Relaxed structures from a DFT study of O on Sb's site at the Sb core of the 30° Shockley partial in AlSb (F-43m)

They can include metastable forms and reference structures, such as a clean host or a free molecule. Learned potentials proposed many of the starting structures, and made any amorphous part.

The defect in the dipole's cell (Al288OSb287), relaxed in r2SCAN:
576
Lattice="23.3494 -21.4254 1.0394 22.1577 21.4254 -0.9375 0 0 17.4789" pbc="T T T"
Sb 13.618 10.241 -0.401
Al 16.155 11.126 -0.265
Al 31.297 11.182 -0.338
Sb 18.712 6.667 -0.215
Sb 26.309 6.679 -0.181
Al 21.244 7.555 -0.18
Al 28.824 7.575 -0.241
Sb 21.227 10.232 -0.194
Sb 28.796 10.252 -0.245
Al 23.754 11.126 -0.19
Sb 16.186 13.81 -0.236
Sb 23.766 13.801 -0.151
Al 18.725 14.697 -0.16
Al 26.286 14.704 -0.187
Al 26.378 4.003 -0.12
Sb 18.8 17.376 -0.064
Sb 26.321 17.372 -0.098
Al 23.979 0.433 0.034
Al 21.341 18.282 -0.041
Al 14.108 -3.153 0.288
Al 29.269 -3.12 0.253
Sb 31.914 -7.571 0.424
Al 11.639 -6.681 0.436
Sb 11.611 -4.01 0.393
Sb 34.465 -3.912 0.417
Al 34.445 -6.62 0.525
Sb 9.141 -7.584 0.64
Al 6.655 -3.093 0.785
Al 37.027 -3.066 0.911
Sb 6.816 -0.427 0.882
Al 4.336 0.461 1
Sb 44.919 -0.462 1.165
Al 42.416 0.447 1.236
Sb 4.657 3.117 1.323
Sb 37.199 -0.404 1.374
Al 7.268 3.881 1.387
Sb 7.274 6.597 1.487
Al 37.578 4.092 1.614
Sb 37.617 6.756 1.653
Al 9.8 7.522 1.702
Sb 12.441 3.068 1.848
Sb 35.073 3.261 1.811
Al 32.584 7.641 1.801
Sb 32.564 10.304 1.822
Al 12.345 11.16 1.76
Sb 10.221 -0.529 1.868
Sb 14.91 6.678 1.872
Sb 30.092 6.691 1.935
Sb 17.431 10.244 1.934
Al 27.53 11.127 1.949
Al 14.952 3.998 1.965
Al 30.155 4.012 2.003
Sb 22.516 6.667 2.013
Al 17.442 7.564 1.96
Al 25.038 7.558 2.004
Sb 25.011 10.232 1.993
Al 19.963 11.129 1.989
Sb 19.984 13.809 2.028
Sb 27.525 13.797 1.985
Al 22.514 14.701 2.043
Sb 32.741 -0.451 2.12
Sb 20.051 3.109 2.06
Sb 27.648 3.111 2.068
Al 22.578 3.992 2.076
Sb 22.572 17.379 2.141
Al 25.099 18.289 2.11
Sb 25.289 -0.46 2.212
Sb 17.628 -0.449 2.223
Al 12.65 0.41 2.223
Al 20.159 0.436 2.208
Al 27.803 0.436 2.178
Sb 20.412 -18.297 2.396
Al 22.937 -17.396 2.357
Sb 23.002 -14.719 2.444
Al 22.99 -6.69 2.445
Sb 22.921 -4.015 2.366
Al 17.848 -3.115 2.382
Al 25.445 -3.133 2.376
Al 17.974 -13.799 2.504
Al 25.535 -13.836 2.453
Sb 25.554 -11.156 2.484
Sb 17.975 -11.128 2.526
Al 28.091 -10.28 2.532
Al 20.495 -10.247 2.481
Sb 20.468 -7.573 2.457
Sb 28.078 -7.597 2.5
Al 15.406 -6.69 2.532
Sb 15.353 -4.022 2.479
Sb 30.565 -4.015 2.479
Al 33.091 -3.077 2.533
Al 12.914 -10.212 2.643
Sb 12.88 -7.532 2.643
Al 30.609 -6.695 2.582
Al 10.346 -3.1 2.571
Al 35.056 0.721 2.625
Sb 33.17 -11.2 2.692
Sb 35.718 -7.563 2.741
Al 7.875 -6.723 2.842
Sb 7.886 -4.068 2.908
Al 38.266 -6.705 2.978
Sb 38.328 -4.022 3.072
Al 8.1 0.445 3.117
Al 40.892 -3.143 3.167
Sb 3.132 -0.456 3.214
Al 0.63 0.451 3.292
Sb 41.159 -0.471 3.402
Al 38.66 0.408 3.511
Sb 8.493 3.069 3.639
Sb 38.804 3.112 3.751
Al 36.358 7.644 3.849
Sb 11.075 6.606 3.925
Al 11.07 3.898 3.959
Al 33.868 4.189 4.004
Sb 33.826 6.829 3.992
Al 13.606 7.549 4.032
Sb 13.613 10.246 3.974
Al 31.305 11.153 4.032
Al 28.827 7.573 4.126
Sb 28.794 10.245 4.123
Al 16.152 11.135 4.108
Sb 16.177 13.821 4.14
Sb 16.249 3.111 4.181
Sb 31.423 3.112 4.175
Al 18.78 3.997 4.235
Al 26.375 3.996 4.246
Sb 18.72 6.674 4.16
Sb 26.312 6.672 4.186
Al 21.249 7.558 4.194
Sb 21.228 10.235 4.177
Al 23.753 11.125 4.182
Sb 23.765 13.803 4.221
Al 18.717 14.701 4.216
Al 26.286 14.698 4.186
Al 31.516 0.414 4.328
Sb 23.861 3.105 4.27
Sb 18.779 17.38 4.32
Sb 26.334 17.375 4.274
Al 21.317 18.283 4.337
Sb 21.49 -0.454 4.384
Sb 29.013 -0.461 4.409
Al 16.359 0.442 4.414
Al 24.005 0.431 4.38
Sb 24.188 -18.294 4.536
Al 26.732 -17.398 4.545
Al 21.645 -3.125 4.538
Sb 13.829 -0.465 4.509
Al 19.152 -17.396 4.594
Sb 26.798 -14.721 4.642
Al 21.739 -13.824 4.635
Sb 24.259 -7.584 4.639
Al 19.199 -6.686 4.639
Sb 19.134 -4.013 4.562
Sb 26.728 -4.028 4.584
Al 29.254 -3.126 4.629
Sb 19.217 -14.716 4.673
Al 29.351 -13.87 4.696
Sb 29.373 -11.175 4.724
Sb 21.753 -11.145 4.664
Al 24.281 -10.262 4.663
Al 16.715 -10.246 4.721
Sb 16.687 -7.579 4.7
Al 26.791 -6.706 4.67
Al 14.069 -3.127 4.652
Sb 14.195 -11.118 4.797
Al 31.907 -10.264 4.849
Sb 31.92 -7.565 4.791
Al 11.608 -6.644 4.845
Sb 11.548 -3.95 4.824
Sb 34.487 -3.907 4.782
Al 34.455 -6.617 4.89
Sb 9.127 -7.607 5.006
Al 6.698 -3.156 5.139
Al 35.117 0.723 5.243
Al 37.071 -3.096 5.261
Sb 6.915 -0.48 5.324
Al 4.417 0.456 5.407
Sb 44.846 -0.459 5.559
Al 42.343 0.45 5.641
Sb 37.438 -0.468 5.724
Sb 4.636 3.129 5.697
Al 7.19 4.015 5.781
Sb 7.25 6.692 5.876
Al 37.604 4.101 5.952
Sb 37.621 6.768 6.02
Sb 35.115 3.244 6.135
Al 9.801 7.544 6.072
Al 12.347 11.174 6.133
Sb 12.397 3.049 6.229
Sb 14.897 6.663 6.244
Al 32.576 7.637 6.206
Sb 32.562 10.294 6.209
Al 14.938 3.978 6.333
Al 30.141 4.01 6.342
Sb 30.083 6.687 6.306
Al 17.434 7.557 6.329
Sb 17.426 10.238 6.302
Al 27.527 11.114 6.32
Sb 20.074 3.112 6.434
Sb 27.635 3.107 6.438
Al 22.594 3.995 6.449
Sb 22.524 6.67 6.384
Al 25.044 7.555 6.372
Sb 25.009 10.228 6.363
Al 19.96 11.123 6.359
Sb 19.982 13.802 6.396
Sb 27.515 13.783 6.36
Al 22.51 14.697 6.414
Sb 32.957 -0.39 6.473
Sb 22.569 17.374 6.504
Al 25.092 18.285 6.476
Sb 17.735 -0.455 6.563
Sb 25.246 -0.467 6.6
Al 20.236 0.441 6.561
Al 27.752 0.431 6.577
Al 22.922 -17.392 6.728
Sb 22.916 -4.018 6.74
Al 17.865 -3.125 6.738
Al 25.439 -3.138 6.75
Sb 20.394 -18.294 6.768
Sb 22.997 -14.715 6.814
Al 25.529 -13.824 6.826
Sb 20.462 -7.573 6.831
Al 22.986 -6.694 6.818
Sb 15.366 -4.034 6.809
Sb 30.589 -3.992 6.844
Al 12.65 0.423 6.77
Al 17.98 -13.798 6.872
Sb 17.975 -11.128 6.901
Sb 25.555 -11.145 6.853
Al 28.095 -10.272 6.9
Al 20.495 -10.247 6.854
Sb 28.088 -7.587 6.867
Al 15.417 -6.705 6.887
Al 30.622 -6.679 6.95
Al 33.122 -3.043 6.89
Al 12.927 -10.268 6.995
Sb 12.909 -7.608 6.972
Sb 33.172 -11.183 7.063
Sb 35.716 -7.552 7.116
Al 7.867 -6.76 7.216
Al 10.368 -3.265 7.153
Sb 7.862 -4.104 7.31
Al 38.264 -6.695 7.363
Sb 38.314 -4.01 7.472
Al 40.876 -3.129 7.556
Sb 3.114 -0.457 7.563
Al 0.625 0.457 7.638
Al 7.983 0.486 7.604
Sb 10.357 -0.654 7.78
Sb 41.082 -0.45 7.833
Al 38.568 0.482 7.971
Sb 8.46 3.112 7.981
Sb 38.79 3.161 8.134
Al 36.356 7.641 8.228
Al 11.056 3.918 8.341
Sb 11.067 6.62 8.296
Sb 13.613 10.248 8.343
Al 33.865 4.067 8.351
Sb 33.849 6.74 8.357
Al 13.603 7.552 8.402
Al 31.291 11.146 8.405
Sb 16.268 3.111 8.545
Sb 31.388 3.138 8.535
Sb 18.725 6.682 8.528
Al 28.82 7.558 8.501
Sb 21.228 10.238 8.549
Sb 28.787 10.229 8.496
Al 16.155 11.13 8.479
Sb 16.187 13.814 8.508
Al 31.598 0.473 8.616
Sb 23.86 3.102 8.649
Al 18.789 4.008 8.599
Al 26.376 3.995 8.622
Sb 26.304 6.669 8.561
Al 21.254 7.562 8.563
Al 23.753 11.124 8.553
Sb 23.757 13.8 8.593
Al 18.728 14.7 8.586
Al 26.276 14.691 8.559
Sb 26.304 17.365 8.646
Sb 29.086 -0.452 8.742
Sb 18.802 17.379 8.682
Al 21.344 18.285 8.712
Sb 14.105 -0.491 8.841
Sb 21.462 -0.454 8.792
Al 23.98 0.428 8.775
Al 16.557 0.451 8.766
Sb 24.175 -18.29 8.905
Al 26.712 -17.39 8.92
Sb 19.125 -4.012 8.938
Al 21.639 -3.126 8.913
Al 19.157 -17.392 8.977
Sb 19.219 -14.712 9.048
Sb 26.79 -14.714 9.013
Al 21.743 -13.825 9.011
Sb 21.759 -11.146 9.035
Al 24.287 -10.262 9.039
Sb 24.266 -7.584 9.01
Al 19.189 -6.687 9.015
Al 26.8 -6.707 9.041
Sb 26.739 -4.026 8.953
Al 14.137 -3.169 9.01
Al 29.267 -3.121 8.991
Al 29.332 -13.835 9.095
Sb 29.365 -11.152 9.108
Al 16.704 -10.25 9.094
Sb 16.674 -7.579 9.076
Sb 14.178 -11.111 9.194
Al 31.906 -10.264 9.226
Sb 31.915 -7.565 9.165
Al 11.682 -6.854 9.218
Sb 11.706 -4.229 9.206
Sb 34.467 -3.909 9.158
Al 34.447 -6.616 9.267
Sb 9.136 -7.628 9.375
Al 6.651 -3.152 9.514
Al 37.029 -3.064 9.651
Sb 6.71 -0.468 9.728
Al 4.266 0.474 9.813
Sb 44.934 -0.461 9.946
Al 42.427 0.446 9.995
Sb 37.203 -0.401 10.112
Sb 4.613 3.134 10.068
Al 7.179 4 10.16
Sb 7.243 6.678 10.255
Al 37.58 4.092 10.354
Sb 37.616 6.757 10.396
Al 9.796 7.529 10.456
Al 32.583 7.637 10.547
Al 12.345 11.162 10.506
Sb 12.429 3.063 10.579
Sb 35.073 3.263 10.55
Sb 14.906 6.676 10.61
Sb 32.563 10.3 10.574
Sb 10.428 -0.663 10.696
Al 14.95 3.996 10.69
Al 30.155 4.01 10.745
Sb 30.091 6.688 10.68
Al 17.44 7.564 10.699
Al 25.04 7.558 10.747
Sb 17.431 10.244 10.676
Sb 25.012 10.232 10.735
Al 19.964 11.13 10.733
Al 27.53 11.122 10.689
Sb 27.527 13.791 10.724
Sb 20.058 3.11 10.81
Sb 27.648 3.109 10.81
Al 22.583 3.994 10.822
Sb 22.518 6.669 10.757
Sb 19.988 13.81 10.773
Al 22.52 14.704 10.793
Sb 32.739 -0.451 10.858
Al 27.801 0.434 10.92
Sb 22.586 17.382 10.889
Al 25.117 18.293 10.869
Sb 17.686 -0.452 11.03
Sb 25.287 -0.462 10.957
Al 12.813 0.429 10.965
Al 20.201 0.439 10.981
Sb 20.413 -18.296 11.143
Al 22.938 -17.396 11.114
Sb 22.922 -4.016 11.108
Al 17.872 -3.122 11.126
Al 25.447 -3.135 11.117
Sb 23.003 -14.719 11.191
Al 17.975 -13.8 11.245
Al 25.536 -13.837 11.212
Sb 25.554 -11.157 11.232
Al 20.495 -10.249 11.221
Sb 20.468 -7.574 11.197
Sb 28.077 -7.6 11.249
Al 22.991 -6.692 11.185
Sb 15.379 -4.036 11.204
Sb 30.563 -4.015 11.219
Sb 17.975 -11.129 11.269
Al 28.092 -10.285 11.294
Al 15.415 -6.704 11.274
Al 30.607 -6.695 11.325
Al 10.407 -3.267 11.317
Al 33.089 -3.077 11.272
Sb 33.169 -11.194 11.438
Al 12.925 -10.248 11.417
Al 35.056 0.722 11.36
Sb 12.902 -7.579 11.453
Sb 35.717 -7.562 11.484
Al 7.879 -6.743 11.574
Sb 7.898 -4.089 11.642
Al 38.266 -6.705 11.722
Sb 38.328 -4.022 11.813
Al 8.18 0.398 11.825
Al 40.891 -3.144 11.912
Sb 3.185 -0.46 12.055
Sb 41.155 -0.473 12.149
Al 0.668 0.445 12.082
Al 38.657 0.407 12.253
Sb 8.498 3.043 12.308
Sb 38.805 3.11 12.492
Al 36.362 7.635 12.602
Al 11.059 3.86 12.716
Al 33.868 4.188 12.745
Sb 11.073 6.577 12.667
Sb 33.827 6.828 12.737
Sb 13.61 10.229 12.715
Al 13.597 7.527 12.775
Al 31.309 11.175 12.78
Sb 16.224 3.095 12.918
Sb 31.424 3.112 12.917
Sb 18.712 6.665 12.899
Sb 26.317 6.679 12.928
Al 21.244 7.557 12.936
Al 28.831 7.584 12.869
Sb 21.232 10.235 12.919
Sb 28.801 10.26 12.866
Al 16.146 11.124 12.851
Al 23.76 11.133 12.925
Sb 16.174 13.813 12.881
Al 26.312 14.716 12.931
Sb 23.866 3.108 13.014
Al 18.763 3.989 12.976
Al 26.379 4.002 12.989
Sb 23.786 13.811 12.964
Al 18.715 14.695 12.959
Sb 26.389 17.391 13.015
Sb 29.014 -0.461 13.149
Al 24.018 0.435 13.134
Al 31.516 0.414 13.068
Sb 18.78 17.374 13.061
Al 21.319 18.278 13.08
Sb 21.508 -0.454 13.154
Al 16.33 0.434 13.188
Sb 24.197 -18.297 13.293
Al 19.152 -17.396 13.339
Al 26.746 -17.413 13.326
Sb 19.14 -4.016 13.313
Sb 26.728 -4.028 13.327
Al 21.651 -3.126 13.285
Sb 13.78 -0.481 13.308
Sb 19.217 -14.716 13.416
Sb 26.802 -14.734 13.402
Al 21.738 -13.824 13.38
Sb 21.753 -11.145 13.406
Al 24.281 -10.262 13.409
Sb 16.691 -7.577 13.449
Sb 24.259 -7.584 13.381
Al 19.205 -6.688 13.384
Al 26.791 -6.706 13.415
Al 14.094 -3.133 13.361
Al 29.254 -3.126 13.37
Al 29.356 -13.888 13.504
Sb 29.375 -11.189 13.494
Al 16.717 -10.245 13.465
Sb 31.917 -7.567 13.533
Sb 34.483 -3.91 13.521
Sb 14.204 -11.131 13.567
Al 31.905 -10.267 13.598
Al 11.607 -6.613 13.626
Al 34.451 -6.619 13.632
Sb 11.566 -3.897 13.627
Sb 9.131 -7.577 13.757
Al 6.757 -3.097 13.874
Al 37.066 -3.099 14
Al 35.112 0.721 13.978
Sb 7.263 -0.484 14.206
Al 4.662 0.401 14.206
Sb 44.836 -0.465 14.31
Al 42.337 0.451 14.385
Sb 4.704 3.087 14.448
Sb 37.43 -0.471 14.462
Al 7.299 3.847 14.581
Sb 7.292 6.571 14.648
Al 37.604 4.094 14.694
Sb 37.625 6.758 14.765
Al 9.807 7.524 14.815
Sb 35.115 3.239 14.875
Al 32.578 7.647 14.947
Al 12.344 11.163 14.871
Sb 12.277 2.831 14.981
Sb 14.852 6.574 14.981
Sb 30.087 6.695 15.047
Sb 17.409 10.201 15.041
Sb 32.564 10.307 14.953
Al 14.841 3.856 15.068
Al 30.145 4.017 15.082
Sb 22.531 6.68 15.123
Al 17.395 7.508 15.066
Al 25.055 7.578 15.111
Sb 25.038 10.259 15.103
Al 19.946 11.104 15.098
Al 27.559 11.174 15.061
Sb 19.98 13.787 15.135
Sb 27.586 13.861 15.101
Sb 32.956 -0.392 15.212
Sb 20.067 3.115 15.172
Sb 27.64 3.111 15.179
Al 22.592 4.003 15.187
Al 22.51 14.69 15.151
Sb 22.581 17.368 15.239
Al 25.111 18.279 15.206
Sb 17.704 -0.457 15.325
Sb 25.258 -0.463 15.347
Al 20.214 0.444 15.312
Al 27.761 0.435 15.32
Sb 20.397 -18.295 15.512
Al 22.927 -17.396 15.478
Sb 22.919 -4.018 15.485
Al 17.855 -3.127 15.482
Al 25.441 -3.135 15.492
Al 12.172 0.082 15.485
Sb 22.997 -14.718 15.558
Al 17.979 -13.797 15.613
Al 25.53 -13.83 15.576
Sb 17.977 -11.127 15.644
Sb 25.555 -11.15 15.597
Al 20.496 -10.246 15.595
Sb 20.466 -7.573 15.575
Sb 28.087 -7.588 15.613
Al 15.419 -6.686 15.63
Al 22.988 -6.692 15.56
Sb 15.353 -4.019 15.558
Sb 30.589 -3.994 15.584
Al 33.121 -3.044 15.63
Al 28.094 -10.274 15.654
Al 12.924 -10.243 15.749
Sb 12.906 -7.574 15.74
Al 30.62 -6.68 15.691
Sb 33.171 -11.199 15.802
Al 10.448 -2.698 15.816
O 10.556 -0.82 15.81
Sb 35.712 -7.561 15.854
Al 7.947 -6.612 15.968
Al 38.259 -6.7 16.101
Sb 8.002 -3.909 16.061
Sb 38.309 -4.015 16.209
Al 40.87 -3.133 16.291
Sb 3.155 -0.467 16.262
Al 0.659 0.456 16.355
Sb 41.064 -0.454 16.565
Al 9.002 0.024 16.649
Al 38.555 0.479 16.71
Sb 8.645 2.828 16.756
Sb 38.788 3.156 16.875
Sb 11.089 6.618 17.029
Al 36.357 7.64 16.965
Al 11.086 3.923 17.089
Al 33.867 4.066 17.089
Sb 33.851 6.74 17.093
Al 13.613 7.545 17.137
Sb 16.229 3.096 17.279
Sb 31.389 3.139 17.274
Al 18.762 3.992 17.332
Al 31.602 0.474 17.356
Sb 23.862 3.107 17.384
Sb 13.881 -0.504 17.524
Sb 21.462 -0.452 17.526
Sb 29.092 -0.451 17.484
Al 16.383 0.432 17.458
Sb 24.202 -18.294 17.642
Al 19.152 -17.391 17.714
Al 26.753 -17.415 17.656
Sb 26.805 -14.734 17.748
Al 21.739 -13.823 17.749
Sb 24.267 -7.582 17.749
Sb 19.117 -4.01 17.681
Sb 26.74 -4.021 17.692
Al 21.632 -3.124 17.652
Sb 19.217 -14.713 17.787
Al 29.357 -13.881 17.829
Sb 29.373 -11.185 17.844
Sb 21.758 -11.145 17.775
Al 24.284 -10.26 17.777
Al 16.704 -10.241 17.833
Sb 16.672 -7.569 17.818
Al 19.189 -6.684 17.755
Al 26.798 -6.7 17.779
Sb 14.182 -11.11 17.928
Al 31.905 -10.271 17.961
